compound, case, functional, remark, E_vac − E_CBM [eV]
InGaSe2, sheet, PBE+D3, doubtful, 4.5
MoW3O8, 2D sheet, HSEsol, -, 5.2
InSe (indium monoselenide), 2D sheet, PBE0@PBE, -, 4.1
ScGe2SbS5, "2D sheet, biaxial in-plane strain ε = -2%", TPSS, doubtful, 5.6